r2SCAN+rVV10 with HSE06 band edges predicts that the P-42_1c Pd4Se(001)/Pm-3m LaAlO3(110) interface, coincidence cell 3 (remark: this method failed a lab check: a barrier's change between two metals on one substrate) has a Schottky barrier to the conduction band of 1.89 eV and a Schottky barrier to the valence band of 2.97 eV.
r2SCAN+rVV10 with HSE06 band edges predicts that CuPd(110) on a Sc2O3(110) substrate has a Schottky barrier to the conduction band of 2.59 eV.